Computed values

- adsorbate-free Ir(111), C atom (in a molecule with no bond to the surface; bonded to 3 H and Si; one of 6 alike) of intact adsorbed SiMe3(NHSiMe3), adsorbed at a surface density of 0.98 × 10¹⁴ per cm²: r2SCAN+rVV10 (remark: at best metastable, as a reacted form is lower) bond length C-H 1.09 Å, bond length C-Si 1.87 Å, height above the adsorbate-free surface's top heavy atom 6.0 Å
- (101) face of alpha-cristobalite (SiO2) bearing 4.9 OCH3 groups per square nanometer, C atom (in C2H5S; bonded to 3 H and C) of reacted EtSH (split into C3H8S (with CH3 from the slab, with no bond to the surface) and H (on O)), adsorbed at a surface density of 0.61 × 10¹⁴ per cm²: r2SCAN+rVV10 (remark: other products may be lower) bond length C-H 1.09 Å, bond length C-C 1.52 Å, height above the adsorbate-free surface's top heavy atom 1.9 Å